Calculations on tetrakis(dimethylamido)hafnium adsorbed on a full inhibitor layer of (dimethylamino)trimethylsilane (bound by SiMe3(NMe2) + H* → SiC3H9* + C2H7N; 2.5 per nm²) on amorphous Si2N2O (1.7 NH2/nm², 3.4 OH/nm², 3.4 NH/nm²) (in-plane cell area 1.18 nm²) with r²SCAN+rVV10 (remark: one patch of a glass that a learned potential made; the slab has a lower form) yield a shortest distance from the molecule's C to an inhibitor's H of 2.65 Å, a z-position of the precursor Hf relative to the top heavy atom of the undisturbed layer of 2.0 Å and a net Bader charge of the adsorbed molecule of 0.01 e.
Calculations on pentakis(dimethylamido)tantalum adsorbed on a full inhibitor layer of acetic acid (bound by AcOH → C2H3O2* + ½ H2; 5.2 per nm²) on bare cubic TaN(100), distorted (in-plane cell area 1.54 nm²) with r²SCAN+rVV10 (remark: its electronic state is in doubt; the ideal slab's distortion is peculiar to this cell) yield a shortest distance from the molecule's C to an inhibitor's H of 2.62 Å, a z-position of the precursor Ta relative to the top heavy atom of the undisturbed layer of 4.1 Å and a net Bader charge of the adsorbed molecule of 0.01 e.